{"formula": "WSi5C6", "sg": "C222, no. 21", "xc": "PET-OMat-S (machine-learned potential)", "mean atomic volume [Å³/atom]": 11.0}
{"formula": "Nb9Fe2Ru", "sg": "C2/m, no. 12", "xc": "r2SCAN+SOC", "mean atomic volume [Å³/atom]": 16.2}